Simulation summary

## Bi2SnZr6 (P31m, No. 157)
MS1 results
DOS near E_F (about ±0.4 eV): 0.665 states/eV per atom

## Au2CuSc3Zn3 (P-62m, No. 189)
DFT (PBEsol) results
lowest optical phonon frequency at Γ (imaginary shown as negative): 82.51 cm-1

## ZrTi2NbN4 (P4mm), Sn substituting for Ti (site 1 of 2), 1 in 8
r2SCAN+rVV10 results
DOS near E_F (about ±0.4 eV): 0.413 states/eV per atom

## CsYSnCl6 (P312), Se substituting for Cl, 5.56% Se
r2SCAN0 results
theoretical width of the largest electronic gap close to E_F: 2.521 eV
theoretical energy gap between occupied and unoccupied states: 2.132 eV
net spin magnetisation per cell: 1 μ_B
maximum atom-resolved spin moment: 0.264 μ_B

## ZrTe2 (R-3m), sheet, 1 layer
MACE-MPA-0 (machine-learned potential) results
remark: doubtful: it includes the strain energy of another functional's geometry
enthalpy of formation: -0.90 eV per atom

## Cu6NiZn (P4/mmm, No. 123), Ag-for-Cu substitution (site 1 of 2), 1 of 24 replaced
r2SCAN+rVV10+SOC results
remark: doubtful: it includes the strain energy of another functional's geometry
substitution energy E_sub: 0.57 eV

## YSI (Pmmn)
HSE06+D3 results
theoretical band gap: 3.67 eV

## Y3RhGe3 (P-1), neutral Ge-on-Rh antisite, 28-atom cell, from the pure elements
HSE06 hybrid DFT results
remark: doubtful: it includes the strain energy of another functional's geometry
E_form: 1.91 eV

## Al3Ir (1 0 0) (Pnma, No. 62), 10.6 Å thin film
HSE06 hybrid DFT results
vacuum work function: 5.02 eV

## Al2Cl8Ti (C2/c, No. 15), neutral vacant Ti site, supercell size: 44 atoms
rVV10 results
net spin magnetisation per cell: 4 μ_B
maximum atom-resolved spin moment: 1.311 μ_B

## Ba3MgO (Pm-3m, No. 221), S-for-O substitution, 1 of 8 replaced
TM results
DOS near E_F (about ±0.4 eV): 0.998 states/eV per atom

## ordered Cd0.5Zn0.5S0.375Se0.625 (P3m1, No. 156)
DD-r2SCANH results
theoretical width of the largest electronic gap close to E_F: 2.220 eV
theoretical energy gap between occupied and unoccupied states: 2.220 eV

## BiNi6Sn7 (Pm, No. 6), Ga-for-Sn substitution (site 5 of 7), 1 of 14 replaced
HSE12 results
DOS near E_F (about ±0.4 eV): 0.287 states/eV per atom

## Zr3Ta2AlC2 (P3m1), (11-20) surface, 4.7 Å film
HSE06 hybrid DFT results
vacuum work function: 3.50 eV

## Cd5ZnS2Se4 (Cm), neutral Zn interstitial, 36-atom cell, from the pure elements
HSE06 hybrid DFT results
remark: doubtful: it includes the strain energy of another functional's geometry
E_form: 2.25 eV

## Mo3Re2S7Te3 (Cm, No. 8), neutral S-on-Re antisite (site 1 of 2), vs. pure elements, 30 atoms/cell
r2SCAN-L results
remark: doubtful: it includes the strain energy of another functional's geometry
E_form: 2.55 eV